Computed values

formula	symmetry	system	functional	remark	result
TiSbTe	Immm	-	r²SCAN	-	atomic volume 23.3 Å³/atom
Zn4Te3Se	No. 215	Li dopant on a Zn site	a hydrogen-like model (on r2SCAN+rVV10's band mass)	a hydrogen-like estimate	deepest defect level measured from the nearest band edge 0.08 eV; acceptor level position above E_v 0.08 eV